DFT-LDA gives a Ti-for-In substitution in Cu2TlInS4 in I-4, no. 82 (site fraction 1/4) (remark: doubtful: it includes the strain energy of another functional's geometry) a substitution energy E_sub of -1.2 eV.
GGA-PBEsol gives an As-for-Te substitution (site 4 of 4) in Pb7SSe2Te4 in P1, no. 1 (site fraction 1/8) a substitution energy E_sub of 1.1 eV.
GGA-PBEsol gives a Sn-for-Ca substitution in scheelite-type CaMoO4 in I41/a, no. 88 (site fraction 1/4) a substitution energy E_sub of 4.9 eV.
PET-OMat-S (machine-learned potential) predicts that Ba substituting for Rb in RbGaPH in P3m1 (1 in 9) has a substitution energy E_sub of -0.7 eV.
HSE predicts that Ir substituting for W in WO3 in P4/nmm (1 in 8) (remark: doubtful: it includes the strain energy of another functional's geometry) has a substitution energy E_sub of 7.9 eV.
HSE gives a Sn-for-Sb substitution in Sc4CSb2 in I4/mmm, no. 139 (site fraction 1/10) a substitution energy E_sub of 0.3 eV.
r²SCAN gives a Cd-for-Cu substitution in SrPt2CuGa in I-4m2, no. 119 (site fraction 1/5) a substitution energy E_sub of -0.2 eV.
MACE-MPA-0 (machine-learned potential) gives an I-for-Se substitution in 2H-NbSe2 (site fraction 1/16) (remark: doubtful: it includes the strain energy of another functional's geometry) a substitution energy E_sub of 0.4 eV.
HSE gives a Cl-for-S substitution (6-fold site) in Sc6ZrS8 in Fm-3m, no. 225 (site fraction 1/32) (remark: doubtful) a substitution energy E_sub of 1.5 eV.
HSE gives a Ba-for-Ti substitution in rock-salt TiN in Fm-3m, no. 225 (site fraction 1/27) a substitution energy E_sub of 9.1 eV.
r²SCAN predicts that a Ni-for-Co substitution in TaNbRu5Co in P4/mmm, no. 123 (site fraction 1/4) has a substitution energy E_sub of -0.5 eV.
AM05 gives an In-for-Cd substitution in SrCd2As2 in P-3m1, no. 164 (site fraction 1/12) (remark: doubtful: it includes the strain energy of another functional's geometry) a substitution energy E_sub of 0.5 eV.